DFT results

We ran rev-vdW-DF2 on the reaction Al(N(CH3)2)2* + TaF5* → Al(N(CH3)2)2F* + TaF4* on Al-terminated Al3Ta(110) and found that its dTS(Ta-F), breaking bond is 2.56 Å, its Al···F distance in the TS geometry (bond making) is 2.71 Å, its imaginary frequency of the transition state (magnitude, rigid slab) is 135 1/cm and its ΔZPE‡ (forward) is 0.01 eV.
When the elementary step Ta(NH)F₅* → Ta(NH)F₄* + F* on the N-terminated (10-11) surface of ε-phase TaN is calculated with rev-vdW-DF2 (remark: the barrier may be far too high, as the path may not begin at the reactant's lowest pose), the dTS(Ta-F), breaking bond is 2.55 Å, the imaginary frequency of the transition state (magnitude, rigid slab) is 71 1/cm, the q_ads(TS), net Bader charge is -1.55 e and the ΔZPE‡ (forward) is -0.04 eV.
We ran rev-vdW-DF2 on TaF₄* → TaF₃* + F* on the Si-terminated TaSi₂(10-12) surface (remark: the barrier may be far too high, as the path may not begin at the reactant's lowest pose) and found that its dTS(Ta-F), breaking bond is 2.72 Å, its imaginary frequency of the transition state (magnitude, rigid slab) is 46 1/cm, its q_ads(TS), net Bader charge is -0.84 e and its ΔZPE‡ (forward) is -0.02 eV.